## triclinic Tl₂BiAuBr₆ [P1, no. 1]
HSE06 results
theoretical lowest direct bandgap: 3.20 eV
theoretical band gap including spin-orbit coupling: 2.64 eV
theoretical minimum direct band gap with spin-orbit coupling: 2.92 eV

## monoclinic Na₃Y₂MnS₆ [C2/m, no. 12]
HSE06 results
theoretical lowest direct bandgap: 0.84 eV

## KAmHfZrO6 [Cm]
HSE06 results
theoretical lowest direct bandgap: 3.26 eV

## rhombohedral Tl₃Sc₃PaS₈ [R3̄m, no. 166]
HSE06 results
theoretical lowest direct bandgap: 0.93 eV

## Na3Bi3PaTe8 [R-3m]
r2SCAN+rVV10 results
theoretical lowest direct bandgap: 0.56 eV
theoretical band gap including spin-orbit coupling: 0.00 eV

## orthorhombic CeErSe₃ [Cmcm, no. 63]
HSE06 results
remark: 4f levels left out
theoretical lowest direct bandgap: 1.56 eV

## cubic Mg₃B₇O₁₃Br
HSE06 results
theoretical lowest direct bandgap: 7.91 eV
theoretical band gap including spin-orbit coupling: 7.90 eV

## K3TiCl7 [Cm]
HSE06 results
theoretical lowest direct bandgap: 3.19 eV
theoretical band gap including spin-orbit coupling: 3.17 eV

## tetragonal Ba₂NpSe₂S₂ [I4/mmm, no. 139]
HSE06 results
theoretical lowest direct bandgap: 2.27 eV

## Ba2MnSe2F2 [P-4m2]
HSE06 results
theoretical lowest direct bandgap: 3.25 eV

## monoclinic Bi₃InSn₂Se₈ [C2/m, no. 12]
GW (G0W0 from r2SCAN) results
theoretical lowest direct bandgap: 0.85 eV
quasiparticle weight at the valence band maximum: 0.76
Z_CBM: 0.78

## NiTeI2 [P21/m]
HSE06 results
theoretical lowest direct bandgap: 0.84 eV
theoretical band gap including spin-orbit coupling: 0.72 eV

## rhombohedral LaH₂Br [R3̄m, no. 166]
HSE06 results
theoretical lowest direct bandgap: 3.50 eV
theoretical band gap including spin-orbit coupling: 3.16 eV

## monoclinic Hg₂ZnSe₃ [Cc, no. 9]
GW (G0W0 from HSE06) results
theoretical lowest direct bandgap: 0.77 eV
quasiparticle weight at the valence band maximum: 0.75
Z_CBM: 0.78

## Li2LaYTe4 [P2/m]
HSE06 results
theoretical lowest direct bandgap: 1.56 eV
theoretical band gap including spin-orbit coupling: 1.30 eV
theoretical minimum direct band gap with spin-orbit coupling: 1.31 eV

## monoclinic Ac₂AuAs₂O [C2/m, no. 12]
r2SCAN results
theoretical lowest direct bandgap: 0.34 eV
theoretical band gap including spin-orbit coupling: 0.21 eV

## monoclinic InTeF [P2₁/m, no. 11]
r2SCAN+rVV10 results
theoretical lowest direct bandgap: 1.32 eV
theoretical band gap including spin-orbit coupling: 1.20 eV

## monoclinic NH₄BeF₃ [P2₁/c, no. 14]
HSE06 results
theoretical lowest direct bandgap: 9.22 eV
theoretical band gap including spin-orbit coupling: 9.19 eV

## K2SbF5 [Cmcm]
HSE06 results
theoretical lowest direct bandgap: 6.23 eV
theoretical band gap including spin-orbit coupling: 6.05 eV
theoretical minimum direct band gap with spin-orbit coupling: 6.20 eV

## monoclinic SrFeBP₂O₈(OH)₂ [C2/c, no. 15]
HSE06 results
theoretical lowest direct bandgap: 3.92 eV

## C11H11F5O3S [P-1]
HSE06 results
theoretical lowest direct bandgap: 3.27 eV
theoretical band gap including spin-orbit coupling: 3.27 eV

## rhombohedral K₂Ge(OH)₆ [R3̄, no. 148]
HSE06 results
theoretical lowest direct bandgap: 6.27 eV
theoretical band gap including spin-orbit coupling: 6.27 eV

## C12H22O4 [P-1]
HSE06 results
theoretical lowest direct bandgap: 6.86 eV
theoretical band gap including spin-orbit coupling: 6.86 eV

## tetragonal Ba₄SnF₁₀ [I4/m, no. 87]
HSE06 results
theoretical lowest direct bandgap: 6.16 eV
theoretical band gap including spin-orbit coupling: 5.94 eV
theoretical minimum direct band gap with spin-orbit coupling: 6.07 eV